DFT results

Q: What does DD-PBE0 on HSE06 geometries give for the Ca_Al–Hf_Al complex in wurtzite aluminium nitride (space group P6₃mc) (charge -1, spin 1/2, about C1 symmetry, nucleus: Ca with 4 N at 2.19 to 2.24 Å, part of the defect, 3.11 Å from the atom with the most spin) (remark: the isotropic part lacks core polarization)?
A: The ⁴³Ca Fermi contact coupling is -0.59 MHz and the anisotropic ⁴³Ca hyperfine constant b (A∥ = a + 2b) is -0.94 MHz.

Q: What does HSE06 hybrid DFT give for the Ca_Ga–V_O complex in beta-gallium sesquioxide (space group C2/m) (charge +3, spin 1, on the Ga site with 4 O at a mean 1.84 Å and the O site with 3 Ga at a mean 1.91 Å, about C1 symmetry, nucleus: Ca with 5 O at 2.09 to 2.50 Å, part of the defect, 2.37 Å from the atom with the most spin) (remark: the isotropic part lacks core polarization)?
A: The ⁴³Ca Fermi contact coupling is 2.84 MHz and the anisotropic ⁴³Ca hyperfine constant b (A∥ = a + 2b) is 0.06 MHz.

Q: What does r2SCAN on HSE06 geometries give for the Ca_Al–Y_Al complex in corundum (aluminum(III) oxide) (charge 0, spin 1/2, about C1 symmetry, nucleus: Ca with 6 O at 2.04 to 2.47 Å, part of the defect, 2.47 Å from the atom with the most spin) (remark: the isotropic part lacks core polarization)?
A: The ⁴³Ca Fermi contact coupling is 3.11 MHz and the anisotropic ⁴³Ca hyperfine constant b (A∥ = a + 2b) is -0.91 MHz.